DFT results

When Y5Rh4Pt (space group No. 123) is calculated with r2SCAN, the permittivity at 633 nm (ε1) is -4.9 and the permittivity at 633 nm (ε2) is 9.4.
We ran r2SCAN on Sc3Ni20B6 (space group No. 225) and found that its permittivity at 633 nm (ε1) is -3.2 and its permittivity at 633 nm (ε2) is 23.
When Sr3Ir4Ge4 (space group No. 71) is calculated with r2SCAN, the permittivity at 633 nm (ε1) is -0.35 and the permittivity at 633 nm (ε2) is 18.
When PrB2C2 (space group No. 127) is calculated with r2SCAN, the permittivity at 633 nm (ε1) is 1.1 and the permittivity at 633 nm (ε2) is 5.7.
When V4W3Cr2 (space group C2/m) is calculated with r2SCAN, the permittivity at 633 nm (ε1) is 1.3 and the permittivity at 633 nm (ε2) is 27.
We ran r2SCAN on RhZnAl4 (space group No. 141) and found that its permittivity at 633 nm (ε1) is -8.4 and its permittivity at 633 nm (ε2) is 6.8.
When Ca2Pd3AuSn4 (space group No. 115) is calculated with r2SCAN, the permittivity at 633 nm (ε1) is -11 and the permittivity at 633 nm (ε2) is 9.7.
We ran r2SCAN on ThGe2 (space group Cmcm) and found that its permittivity at 633 nm (ε1) is 2.5 and its permittivity at 633 nm (ε2) is 19.